Calculated properties

Task: estimate the HSE06 + spin-orbit coupling result for AgCuHgSnTe4 in I-4.
Answer: undoped carriers of each sign (300 K) 2.1e+17 per cm³, undoped carriers of each sign (600 K) 2.8e+18 per cm³ and undoped carriers of each sign (900 K) 1e+19 per cm³

Task: estimate the HSE06 + spin-orbit coupling result for HgSnS in P3m1.
Answer: undoped carriers of each sign (300 K) 2e+14 per cm³, undoped carriers of each sign (600 K) 2e+17 per cm³ and undoped carriers of each sign (900 K) 2.7e+18 per cm³

Q: What does r2SCAN + spin-orbit coupling give for orthorhombic Ba₂MgBiSb in Cmc2₁, #36 (remark: The undoped crystal's own electrons and holes change the coefficient by 10 μV/K or more up to 10¹⁸ per cm³ at 900 K, and the second set's often at heavier doping and lower temperature too. Those values hang on the gap, and on giving electrons and holes the same relaxation time. r2SCAN usually makes a gap too narrow. HSE06 gives these bands a gap of 0.82 eV)?
A: The undoped carriers of each sign (600 K) is 3e+16 per cm³ and the undoped carriers of each sign (900 K) is 6.6e+17 per cm³.

Q: What does HSE06 + spin-orbit coupling give for orthorhombic LaAsS in Pnma, #62?
A: The undoped carriers of each sign (300 K) is 7.5e+17 per cm³, the undoped carriers of each sign (600 K) is 5.4e+18 per cm³ and the undoped carriers of each sign (900 K) is 1.4e+19 per cm³.

Q: What does HSE06 + spin-orbit coupling give for cubic dimagnesium carbide (Mg₂C) in Fm3̄m, #225?
A: The undoped carriers of each sign (900 K) is 3.5e+16 per cm³.

Q: What does r2SCAN + spin-orbit coupling give for Ag3SbO4 in P4122 (remark: The undoped crystal's own electrons and holes change the coefficient by 10 μV/K or more up to 10¹⁹ per cm³ at 300 K, up to 10²⁰ at 600 K and up to 10²¹ at 900 K, and the second set's often at heavier doping and lower temperature too. Those values, of which some even have their sign reversed, hang on the gap, and on giving electrons and holes the same relaxation time. r2SCAN usually makes a gap too narrow. HSE06 gives these bands a gap of 1.04 eV)?
A: The undoped carriers of each sign (300 K) is 3.9e+17 per cm³, the undoped carriers of each sign (600 K) is 1.1e+19 per cm³ and the undoped carriers of each sign (900 K) is 4e+19 per cm³.

Q: What does r2SCAN + spin-orbit coupling give for orthorhombic Ba₃Al₂P₄ in Pnma, #62?
A: The undoped carriers of each sign (900 K) is 1.5e+16 per cm³.

Task: estimate the HSE06 + spin-orbit coupling result for tetragonal Hf₂TiNi₄Sb₄ in I4̄2m, #121.
Answer: undoped carriers of each sign (600 K) 1.1e+17 per cm³ and undoped carriers of each sign (900 K) 2.4e+18 per cm³

Q: What does HSE06 + spin-orbit coupling give for tetragonal HfGa₂ in I4₁/amd, #141?
A: The undoped carriers of each sign (300 K) is 3.4e+21 per cm³, the undoped carriers of each sign (600 K) is 3.4e+21 per cm³ and the undoped carriers of each sign (900 K) is 3.4e+21 per cm³.

Task: estimate the r2SCAN + spin-orbit coupling result for tetragonal MgCdGe₂P₄ in I4̄, #82.
Answer: undoped carriers of each sign (900 K) 2.9e+15 per cm³

Q: What does r2SCAN + spin-orbit coupling give for tetragonal Sr₂AgCuSe₂F₂ in P4̄m2, #115?
A: The undoped carriers of each sign (900 K) is 8.3e+15 per cm³.

Q: What does HSE06 + spin-orbit coupling give for hexagonal molybdenum disulfide (MoS₂) in P6̄m2, #187?
A: The undoped carriers of each sign (900 K) is 3.1e+15 per cm³.

Q: What does r2SCAN + spin-orbit coupling give for cubic CsYbBr₃ in Pm3̄m, #221 (remark: The undoped crystal's own electrons and holes change the coefficient by 10 μV/K or more up to 10¹⁸ per cm³ at 300 K, up to 10²⁰ at 600 K and up to 10²¹ at 900 K, and the second set's often at heavier doping and lower temperature too. Those values, of which some even have their sign reversed, hang on the gap, and on giving electrons and holes the same relaxation time. r2SCAN usually makes a gap too narrow. HSE06 gives these bands a gap of 2.36 eV; The holes are so heavy that they may hop rather than move in bands, which the calculation assumes)?
A: The undoped carriers of each sign (300 K) is 2.4e+16 per cm³, the undoped carriers of each sign (600 K) is 5.1e+18 per cm³ and the undoped carriers of each sign (900 K) is 3.7e+19 per cm³.

Task: estimate the r2SCAN + spin-orbit coupling result for tetragonal Zr₂FePdBi₂ in I4̄2d, #122 (remark: The undoped crystal's own electrons and holes change the coefficient by 10 μV/K or more up to 10¹⁸ per cm³ at 600 K and up to 10¹⁹ at 900 K, and the second set's often at heavier doping and lower temperature too. Those values, of which some even have their sign reversed, hang on the gap, and on giving electrons and holes the same relaxation time. HSE06 gives these bands a gap of 1.00 eV).
Answer: undoped carriers of each sign (600 K) 2.3e+17 per cm³ and undoped carriers of each sign (900 K) 5.4e+18 per cm³

Q: What does r2SCAN + spin-orbit coupling give for Fe3Al2Si4 in Cmcm (remark: The undoped crystal's own electrons and holes change the coefficient by 10 μV/K or more up to 10²¹ per cm³ at 300 K, up to 10²¹ at 600 K and up to 10²¹ at 900 K, and the second set's often at heavier doping and lower temperature too. Those values hang on the overlap, and on giving electrons and holes the same relaxation time)?
A: The undoped carriers of each sign (300 K) is 7.9e+21 per cm³, the undoped carriers of each sign (600 K) is 7.9e+21 per cm³ and the undoped carriers of each sign (900 K) is 7.8e+21 per cm³.

Q: What does HSE06 + spin-orbit coupling give for orthorhombic TcP₃ in Pnma, #62?
A: The undoped carriers of each sign (600 K) is 2e+16 per cm³ and the undoped carriers of each sign (900 K) is 8.8e+17 per cm³.